DFT-r2SCAN predicts that CsMo2Se2 (P-6m2) has an average volume per atom of 31.2 Å³ per atom. r2SCAN+U gives KNa4F5 (C2/m, no. 12) a formation energy per atom of -2.92 eV/atom. In experiments on LiF (Fm-3m), the density is 2.638 g/cm³ (single crystal, 298 K). In experiments on LiF (NaCl type, Fm-3m), the cohesive energy is 4.42 eV per atom. DFT-r2SCAN gives LiF (lithium fluoride) (P63/mmc, no. 194) a crystallographic density Dx of 2.70 g/cc, a decomposition energy ΔEd (compound minus competing phases) of 45 meV atom⁻¹ and a cohesion energy of 4.35 eV/atom. Experimentally, V2O5 (Pmmn) has a cohesive energy of 5.68 eV per atom (atomization enthalpy at 298 K, from measured heats, thermochemical cycle). Experimentally, V2O5 (rhombic, Pmmn) has a density of 3.357 g/cm³ (291 K). DFT-r2SCAN gives B-V2O5 (C2/c) a crystallographic density Dx of 4.23 g/cc and a cohesion energy of 5.79 eV/atom. DFT-PBE predicts that Li2(N3)Cl (P-4m2, no. 115) has a bulk modulus of 24 GPa. DFT-HSE06 predicts that Li2MnCrO4 (C2/c, no. 15) has a calculated energy band gap of 3.36 eV. r2SCAN+U+rVV10 predicts that trirutile iron tellurate has a net spin moment of 0.00 μB/atom. r2SCAN+rVV10 predicts that Au2ReCl6 (P21/c, no. 14) has an average volume per atom of 24.9 Å³ per atom. G0W0 from r2SCAN (with r2SCAN's spin-orbit coupling added) predicts that LuOCl (lutetium oxychloride) (R-3m, no. 166) has a calculated smallest direct gap from G0W0 with spin-orbit coupling of 7.14 eV and a calculated G₀W₀+SOC gap difference Eg(direct) − Eg(fundamental) of 0.16 eV. DFT-r2SCAN predicts that Sc3Os3Cu2Be (Imm2) has an average volume per atom of 15.3 Å³ per atom. DFT-PBE gives Mn3Fe2B2 (Amm2) a net spin moment of 1.25 μB/atom. DFT-r2SCAN predicts that Mg4Pd5 (I4/mmm, no. 139) has an average volume per atom of 15.5 Å³ per atom. r2SCAN+U gives Rb2LiFeF6 (P4/mmm, no. 123) a maximum atomic magnetic moment μ_max of 4.01 μ_B, a μ_0M_s of 0.00 T and an E(lowest non-FM order) − E(FM) of -100 meV per magnetic atom. DFT-r2SCAN gives BaMn(CO3)2 (barium manganese carbonate) (R-3, no. 148) an average volume per atom of 12.9 Å³ per atom. r2SCAN+rVV10 gives NaLiB3O (I4/mmm, no. 139) a formation energy per atom of -0.95 eV/atom. DFT-r2SCAN predicts that CaMgPb (F-43m, no. 216) has a formation energy per atom of -0.50 eV/atom. DFT-r2SCAN gives W3NiB3H (Cmcm) an average volume per atom of 9.3 Å³ per atom. DFT-r2SCAN gives UGeAs (P4/nmm, no. 129) a crystallographic density Dx of 9.80 g/cc, a decomposition energy ΔEd (compound minus competing phases) of 142 meV atom⁻¹, a cohesion energy of 4.73 eV/atom and an electronic density of states at the Fermi level N(EF) of 0.85 per eV per atom. DFT-r2SCAN predicts that PbPt2I6 (C2/m) has a r2SCAN electronic dielectric constant of 5.83. DFT-r2SCAN gives GdAuAl3 (P4/mmm, no. 123) a crystallographic density Dx of 7.32 g/cc, a decomposition energy ΔEd (compound minus competing phases) of 42 meV atom⁻¹, a cohesion energy of 4.25 eV/atom and an electronic density of states at the Fermi level N(EF) of 0.24 per eV per atom. DFT-r2SCAN gives LiIn2SbO6 (Pmn21) a crystallographic density Dx of 6.18 g/cc, a decomposition energy ΔEd (compound minus competing phases) of -13 meV atom⁻¹ and a cohesion energy of 4.46 eV/atom. DFT-PBE predicts that UIrGe (Pnma, no. 62) has an average volume per atom of 18.8 Å³ per atom. r2SCAN linear response gives ScTi5Cl12 (P1, no. 1) (transition: Curie) a linear-response Curie–Weiss temperature ΘCW of -231 K. DFT-PBE gives TlHg4F5 (Cm, no. 8) an average volume per atom of 21.8 Å³ per atom. DFT-r2SCAN predicts that RaIrF6 (R-3, no. 148) has an average volume per atom of 15.1 Å³ per atom. DFT-r2SCAN predicts that ScNiC2 (Amm2, no. 38) has an average volume per atom of 10.6 Å³ per atom. DFT-r2SCAN predicts that VCo2Pt2 (P4/m, no. 83) has a crystallographic density Dx of 14.04 g/cc, a cohesion energy of 5.39 eV/atom and an electronic density of states at the Fermi level N(EF) of 0.812 per eV per atom. r2SCAN+U gives NiReF6 (I4/m, no. 87) a calculated smallest valence-to-conduction band separation at the same k-point of 2.61 eV. r2SCAN+rVV10 predicts that HfTeSe (P3m1) has a crystallographic density Dx of 7.60 g/cc, a decomposition energy ΔEd (compound minus competing phases) of 8 meV atom⁻¹ and a cohesion energy of 5.22 eV/atom. DFT-r2SCAN gives NaCuZnTe2 (P3m1, no. 156) a net spin moment of 0.00 μB/atom. DFT-r2SCAN gives Mo3SiO8 (P3m1) a bulk modulus of 244 GPa. r2SCAN+rVV10 predicts that Sr2ScOsO6 (P21/c) has a crystallographic density Dx of 6.65 g/cc, a decomposition energy ΔEd (compound minus competing phases) of -104 meV atom⁻¹ and a cohesion energy of 6.23 eV/atom.